First-principles data

1. freestanding (100)-oriented tetragonal ZrO2 (P42/nmc) thin film with a thickness of 8 cation layers, indices referred to a 3.6 × 3.6 × 5.2 Å cell, in-plane lattice parameters optimized, as-cut areas used, clean surfaces: r²SCAN+rVV10 (remark: not checked against measurements; the film left that phase as it relaxed, and what it became depends on the search) interlayer spacing between cation layers 1 and 2 (numbered from the surface, averaged over both faces) 1.095 Å, interlayer spacing between cation layers 2 and 3 (numbered from the surface, averaged over both faces) 2.611 Å, interlayer spacing between cation layers 3 and 4 (numbered from the surface, averaged over both faces) 1.226 Å, interlayer spacing between cation layers 4 and 5 (numbered from the surface, averaged over both faces) 2.536 Å